First-principles data

r2SCAN meta-GGA predicts that the Σ5 (310)[001] symmetric tilt CSL boundary in L1₂ Al3Sc with Al substituted by Ru (substituted for the most compressed Al atom, one solute atom per 1.06 nm² of grain boundary) (remark: not checked against measurements) has a bulk-to-segregation-site energy difference for the solute, substitutional in bulk Al3Sc as reference (negative = exothermic segregation) of -0.52 eV. r2SCAN meta-GGA predicts that Cl substituting for Al at the coincidence interface of Al3Sc(111) with N-terminated TiN(111) (substituting on the most open Al site, one solute atom per 0.87 nm², matched at 1:4 surface cells, rotated by 0°, TiN strained by -3.4% and -3.4%) (remark: not checked against measurements; an idealized interface, with no sites tried inside the TiN) has a bulk-to-segregation-site energy difference for the solute, substitutional in bulk Al3Sc as reference (negative = exothermic segregation) of -0.65 eV.